Calculated properties

Compound  Case  Functional  Remark  Fermi contact term of the ¹¹⁹Sn hyperfine interaction [MHz]  Axial component b of the tin-119 hyperfine tensor (A∥ = A_iso + 2b) [MHz]
tetragonal rutile tin(IV) oxide  Sb atom occupying a Sn lattice site adjacent to a N atom occupying an O lattice site, charge +1, spin 1/2, about Cs symmetry, nucleus: Sn with 5 O at 2.04 to 2.13 Å and 1 N at 2.14 Å, 2.14 Å from the atom with the most spin  DD-PBE0 on HSE06 geometries  the isotropic part lacks core polarization  306  9.55